First-principles data

## trigonal Fr2KI3 (P-3m1)
DFT-r2SCAN results
average volume per atom: 56 Å^3/atom

## cubic NbCoPb (F-43m), in the unit cell of NbIrPb
DFT-r2SCAN results
magnetization M: 0.0 μ_B/atom

## orthorhombic Li2TiSe3 (Imm2)
DFT-r2SCAN results
formation enthalpy: -1.3 eV/atom

## Li7O2Cl3 (I4/mmm)
vdW-DF3-opt1 results
electron effective mass: 0.55 m0

## orthorhombic Sc3Se2S (Immm), uniaxially strained by +1% along [001]
DFT (LDA) results
average volume per atom: 19 Å^3/atom

## Ca4PBiBrCl (P2/m)
MS-B86bl results
directionally averaged hole effective mass (harmonic mean): 0.447 m0

## cubic Li9NSe3 (Pm-3m)
DFT-PBEsol results
electron effective mass: 0.34 m0

## tetragonal V4PdSi5 (P4/mmm)
DFT-PBEsol results
formation enthalpy: -0.3 eV/atom

## orthorhombic Ni4CuAgAl2 (Cmmm)
DFT-PBEsol results
average volume per atom: 12 Å^3/atom

## TaZrCrMo3 (R3m)
AM05 results
electronic density of states near the Fermi level (within about 0.2 eV): 0.682 states/eV per atom

## Ag2InF5 (Immm)
DFT-r2SCAN results
remark: without LO-TO splitting
maximum zone-center phonon frequency (no LO-TO splitting): 573 cm-1

## rhombohedral In2AsSb (R-3m)
DFT-r2SCAN results
θD from elastic constants: 215.2 K

## tetragonal SnGeO4 (I-4m2), ε_biax = -0.8% in the (001) plane
rigid-ion Morse (force field) results
average volume per atom: 12 Å^3/atom

## tetragonal YLuInO2 (I4mm)
DFT-r2SCAN results
mass density: 6.773 g/cm3
mean nearest-neighbor separation: 2.462 angstrom
lattice parameter along the a axis: 3.765 angstrom
unit-cell parameter c: 14.20 angstrom
average distance from the In site to its 22 nearest neighbors: 3.883 angstrom

## hexagonal RbAlPH (P6_3mc), ε_biax = +3% in the (0001) plane
B3LYP+SOC results
average volume per atom: 23 Å^3/atom

## monoclinic Ge2STe (Cm), ε_biax = +0.5% in the (001) plane
DFT-HSE06 results
average volume per atom: 25 Å^3/atom

## hexagonal NaCaLuH6 (P-6), at 5 GPa
PET-OMat-S (machine-learned potential) results
average volume per atom: 10 Å^3/atom

## orthorhombic lanthanum trialuminide (LaAl3) (Pmmn)
DFT-PBEsol results
electron-phonon coupling strength λ: 0.378
mean free path of electrons at room temperature: 8.017 nm

## orthorhombic Ba2Ac2O4IBr (Amm2)
HISS results
remark: doubtful: it includes the strain energy of another functional's geometry
E_mix (ref. BaAcO2I and BaAcO2Br, both I4mm): 2.717 meV atom⁻¹

## hexagonal germanium ditelluride (GeTe2) (P6_3mc)
r²SCAN+rVV10 results
remark: doubtful
electronic density of states near the Fermi level (within about 0.2 eV): 0.587 states/eV per atom

## rhombohedral Pb5STe4 (R-3m)
MACE-MPA-0 (machine-learned potential) results
compression modulus: 39 GPa

## monoclinic LiLu2RuO6 (P2_1/c), uniaxially strained by -0.8% along [010]
DFT-PBEsol results
remark: without LO-TO splitting
maximum zone-center phonon frequency (no LO-TO splitting): 675 cm-1

## rhombohedral Zr2VAl3 (R-3m)
HSE12s results
electronic density of states near the Fermi level (within about 0.2 eV): 0.406 states/eV per atom
DOS spin polarization near EF: 24.17 %
maximum spin magnetic moment on a single atom: 2.280 Bohr magnetons

## monoclinic magnesium sesquicarbide (Mg2C3) (C2/m), ε_biax = +3% in the (100) plane
DFT-HSE06 results
wavenumber of the lowest-lying optical phonon at the Brillouin zone centre (negative if imaginary): 204.9 cm-1

## Ta2N (P63/mmc)
PET-MAD-S 1.6 (machine-learned potential) results
average volume per atom: 13 Å^3/atom

## tetragonal Ca4BiTe2I (I4/mmm)
DFT (LDA) results
compression modulus: 39 GPa

## rhombohedral ZnHg3SeTe3 (R3m)
PET-MAD-S 1.6 (machine-learned potential) results
wavenumber of the lowest-lying optical phonon at the Brillouin zone centre (negative if imaginary): 24.48 cm-1
isotropic average of the lattice thermal conductivity tensor at room temperature: 0.848 W m-1 K-1
κ_lat ⊥ c at room temperature: 0.853 W m-1 K-1
phonon thermal conductivity along the c-axis at room temperature: 0.838 W m-1 K-1
direction-averaged lattice contribution to the thermal conductivity at room temperature with every element isotopically pure: 0.849 W m-1 K-1

## gamma-GaSe (R3m), +1.6% uniaxial strain along [11-20], other dimensions held
rVV10 results
remark: without LO-TO splitting
maximum zone-center phonon frequency (no LO-TO splitting): 283 cm-1
expt.: unstrained GaSe (γ, R3m): highest zone-centre phonon 307.4 cm⁻¹ (single crystal, 298 K, A1 mode, Raman scattering)

## cubic NiCu2Al (F-43m)
HSE12s results
compression modulus: 144 GPa

## tetragonal BSi2As (I-42d), ε_biax = +1.5% in the (001) plane
DFT-HSE06 results
average volume per atom: 16 Å^3/atom

## tetragonal InGa3P2Sb2 (P-4m2), ε_biax = -3% in the (001) plane
DFT-HSE06 results
wavenumber of the lowest-lying optical phonon at the Brillouin zone centre (negative if imaginary): 50.49 cm-1

## rhombohedral Ge3Si (R3m)
AM05 results
average volume per atom: 22 Å^3/atom